Simulation summary

## Ru$_3$NiSr$_2$Ge$_4$ (C222, #21)
r2SCAN results
mean distance from Ni to its 4 nearest neighbours: 2.415 Å

## PdNi$_5$Ge$_3$ (Amm2, #38)
r2SCAN results
mean distance from Ni to its 4 nearest neighbours: 2.441 Å

## V$_4$NiCu$_3$O$_{14}$ (P1, #1)
r2SCAN results
mean distance from Ni to its 4 nearest neighbours: 1.972 Å

## PtNi$_7$Ba$_4$P$_{12}$ (P$\bar{1}$, #2)
PBEsol results
mean distance from Ni to its 4 nearest neighbours: 2.187 Å

## NbW3Ni4Ge4 (Pm)
r2SCAN results
mean distance from Ni to its 4 nearest neighbours: 2.326 Å